First-principles data

compound & space group & theory & result \\
\hline
Mo2Ga3 & P4/m & DFT-r2SCAN & density 8.79 g/cm³; energy above competing phases 155 meV/atom; cohesive energy 3.99 eV/atom; states at Fermi level 0.53 per eV per atom \\
CsGaS2-mC16 & C2/c, no. 15 & DFT-r2SCAN & density 3.51 g/cm³; energy above competing phases 12 meV/atom; cohesive energy 3.61 eV/atom \\
GaTi6VO16 & Pm, no. 6 & r²SCAN+rVV10 & density 4.47 g/cm³; cohesive energy 6.56 eV/atom \\
Mn3V2O8 (manganese orthovanadate) & P4332, no. 212 & r²SCAN+U & density 4.24 g/cm³; energy above competing phases 7 meV/atom \\
NaTaO2(SO4) & I4/mcm, no. 140 & DFT-r2SCAN & density 4.56 g/cm³; energy above competing phases 27 meV/atom; cohesive energy 5.47 eV/atom \\
NaCa3SiS3 & P-42m, no. 111 & DFT-r2SCAN & density 2.39 g/cm³; energy above competing phases 63 meV/atom; cohesive energy 4.41 eV/atom \\
InRe3N6 & I41/amd & DFT-r2SCAN & density 5.58 g/cm³; energy above competing phases 285 meV/atom; cohesive energy 5.25 eV/atom; states at Fermi level 0.35 per eV per atom \\
LaIrIn & P-62m & DFT-r2SCAN & density 10.61 g/cm³; energy above competing phases -16 meV/atom; cohesive energy 5.26 eV/atom; states at Fermi level 0.85 per eV per atom \\
Ac5InAs4 & Cmcm & r²SCAN+rVV10 & density 7.63 g/cm³; energy above competing phases 13 meV/atom; cohesive energy 4.94 eV/atom; states at Fermi level 0.26 per eV per atom \\
CuCoVO4 & Cmcm, no. 63 & r²SCAN+U & density 5.12 g/cm³; energy above competing phases 22 meV/atom \\
Sc2W5O2 & I4/mmm, no. 139 & r²SCAN+rVV10 & density 13.94 g/cm³; energy above competing phases 118 meV/atom; cohesive energy 7.57 eV/atom; states at Fermi level 0.28 per eV per atom \\
In8Ga6AlMoF32 & C2/m & DFT-r2SCAN & density 4.52 g/cm³; energy above competing phases 55 meV/atom; cohesive energy 4.12 eV/atom \\